Computed values

| formula | symmetry | system | functional | remark | maximum zone-center phonon frequency (no LO-TO splitting) [cm-1] |
|---|---|---|---|---|---|
| In<sub>2</sub>PAs | P-4m2, no. 115 | - | DFT-r2SCAN | without LO-TO splitting | 298 |
| Ba<sub>2</sub>ZrSnO<sub>6</sub> | Fm-3m, no. 225 | applied [001]–[110] shear of +2.4% | DFT-r2SCAN | without LO-TO splitting | 776 |
| Ag4CuPdIn2 | Pmm2 | - | SevenNet-0 (machine-learned potential) | without LO-TO splitting | 156 |
| Mg<sub>2</sub>ZrTiO<sub>6</sub> | Amm2, no. 38 | - | DFT-PBE | without LO-TO splitting | 865 |